First-principles data

Within r2SCAN, Y6Si2TeS3 in C2/m, No. 12 is found to have an interband imaginary permittivity ε″ at 0.5 eV of 3.7, an interband imaginary permittivity ε″ at 0.75 eV of 10, an interband imaginary permittivity ε″ at 1 eV of 8.5, an interband imaginary permittivity ε″ at 1.25 eV of 9.3, an interband imaginary permittivity ε″ at 1.5 eV of 9.2 and an interband imaginary permittivity ε″ at 2 eV of 8.3.
Within r2SCAN, Rb2Sn(OH)6 in R-3, No. 148 is found to have a nearest-neighbour bond length d(O–H) of 0.97 Å, a nearest-neighbour bond length d(Sn–O) of 2.08 Å and a nearest-neighbour bond length d(Rb–O) of 2.87 Å.